DFT results

We ran r2SCAN+rVV10 on a Ru atom (in O4Ru; bonded to 4 O) of reacted RuO4 (turned into CH3O4Ru (with CH3 from the slab, on Si)) on low-cristobalite SiO₂ (101) facet carrying trimethylsilyloxy groups at 2.4/nm² and OH at 2.4/nm² (coverage 0.61 per nm²) (remark: one of several forms of this termination; other products may be lower) and found that its minimum Ru–O bond length is 1.67 Å, its largest bonded Ru–O distance is 1.87 Å and its height relative to the topmost heavy atom of the surface before adsorption is -0.8 Å. We ran PBEsol (partly with r2SCAN force constants) + T-matrix and Boltzmann transport on Pt on Zn's site in ZnInGaO4 [R3m] (ordered model, charge +2, 2 unpaired electrons, no free-carrier scattering, 1e20 defects/cm³, averaged over directions) (remark: the same calculation in r2SCAN missed its lab check on dopants that give free carriers; the defect's scattering is probably a little low; leaves out scattering by the defect's spin or reorientation; the real, disordered material conducts heat much less well) and found that its phononic thermal conductivity kph at 200 K is 20.7 W m⁻¹ K⁻¹, its phononic thermal conductivity kph at 400 K is 10.9 W m⁻¹ K⁻¹ and its phononic thermal conductivity kph at 600 K is 7.54 W m⁻¹ K⁻¹. When tetrakis(ethylmethylamido)hafnium adsorbed on a full inhibitor layer of acetylacetone (enol) (bound by Hacac + OH* → C5H7O2* + H2O; 3.3 per nm²) on a-HfO₂ (6.7 OH/nm²) (1.19 nm² cell, gas at 10 Pa) is calculated with transition-state theory on r2SCAN+rVV10 (remark: not checked against measurements; crowded by its periodic images; one patch of a glass that a learned potential made; with estimated vibrations), the log10 of the equilibrium fractional coverage by the intact molecule at 250 °C, ignoring reactions is -10.2. We ran HSE06+D3(BJ)//r2SCAN+rVV10 on Au_4 supported on CH₃-passivated Si(111), every top-layer Si atom capped by a single CH₃ (unreacted with the surface) (remark: the same calculation in r2SCAN+rVV10 missed its lab check; may include a change of the surface itself; the flat form may be barely stable, or a saddle) and found that its energy of the heaped or upright form less the flat-lying form is -0.42 eV.